Compound & Space group & Case & Method & Result \\
\hline
rhombohedral Ni12LaB6 & R-3m, rhombohedral & - & SevenNet-0 (machine-learned potential) & G_H 72.62 GPa; E_Hill 191.7 GPa; elastic constant C11 274.2 GPa; elastic constant C12 135.3 GPa; elastic constant C13 126.2 GPa; elastic constant C33 271.9 GPa \\
trigonal NiKO6I & P312, trigonal & - & r2SCAN & G_H 33.51 GPa; E_Hill 85.50 GPa; elastic constant C11 190.2 GPa; elastic constant C12 73.94 GPa; elastic constant C13 24.08 GPa \\
trigonal MnRh5 & P-3m1, trigonal & - & SevenNet-l3i5 (machine-learned potential) & G_H 85.91 GPa; E_Hill 222.7 GPa; elastic constant C11 307.2 GPa; elastic constant C12 109.7 GPa; elastic constant C13 108.1 GPa; elastic constant C33 378.0 GPa \\
cubic PbCoIrMn & F-43m, cubic & constrained to the MnIrCoGe lattice & PET-OMat-S (machine-learned potential) & G_H 60.07 GPa; E_Hill 170.5 GPa; elastic constant C11 371.4 GPa; elastic constant C12 340.4 GPa; elastic constant C44 134.8 GPa; ν_H 0.419 \\